[r2SCAN+SOC] rhombohedral Sr(PF₆)Cl (R3m, rhombohedral): valence-band spin-splitting energy = 0.00 meV, conduction-electron spin splitting = 0.00 meV
[r²SCAN] orthorhombic NaLiMgF₄ (Imma, orthorhombic): formation energy from the elements = -3.35 eV atom⁻¹
[r²SCAN] orthorhombic La₃Ni₄In₄ (Immm, orthorhombic): density of states at the Fermi level = 0.55 per eV per atom
[HSE] triclinic C₁₅H₁₀O₂ (P1̄, triclinic): calculated direct band gap = 2.77 eV, bandgap calculated with spin–orbit coupling (SOC) = 2.74 eV
[r2SCAN shifted to the HSE06 gap] Sc2NpO6 (P42/mnm): absorption threshold for vertical transitions at α = 1 μm⁻¹ = 3.75 eV, calculated excess of the optical onset over the energy gap = 0.02 eV, absorption threshold for vertical transitions at α = 10 μm⁻¹ = 4.69 eV, direct absorption coefficient at 589 nm = 0.00 per μm, limiting efficiency of a 0.5-micrometre-thick solar cell based on the direct absorption spectrum = 0.3 %
[r²SCAN] tetragonal Zr₄GeP (P4/mcc, tetragonal): Ge quadrupolar coupling magnitude = 62.7 MHz, frequency of the uppermost Ge NQR line = 10.5 MHz, electric field gradient (EFG) Vzz at phosphorus nuclei = 7.57 ×10²¹ V/m², P-site field-gradient asymmetry parameter = 0.00
[r²SCAN] ScAg2Sb (P4/mmm): scandium 3d density of states at the Fermi energy per eV per scandium atom = 0.62, silver 4d density of states at the Fermi energy per eV per silver atom = 0.042, antimony 5s density of states at the Fermi energy per eV per antimony atom = 0.006, antimony 5p density of states at the Fermi energy per eV per antimony atom = 0.11
[r²SCAN] tetragonal Sc₂MgRh₂ (P4/mbm, tetragonal): scandium 3d density of states at the Fermi energy per eV per scandium atom = 0.38, rhodium 4d density of states at the Fermi energy per eV per rhodium atom = 0.18